Crystal; System; Functional; Shortest Nb-Ir bond length between adsorbate and surface [Å]
NbCl5 adsorbed on bare Ir(111); coverage 0.98 per nm², intact; rev-vdW-DF2; 2.50